{"compound": "Ba2 O6 Pb1 Ti1", "space_group": "Amm2", "method": "PBEsol", "hole mass (harmonic mean over directions) [m_e]": 1.221}
{"compound": "Hf3 S4 Se2", "space_group": "P-3m1", "method": "r²SCAN", "hole mass (harmonic mean over directions) [m_e]": 0.275}